Calculations on CsGdCdSe<sub>3</sub> [Cmcm, No. 63] with DFT-r2SCAN yield a net spin moment of 0.0 μB/atom.
Calculations on Hf4AlSi [I422] with r²SCAN+rVV10 yield a net spin moment of 0.0 μB/atom.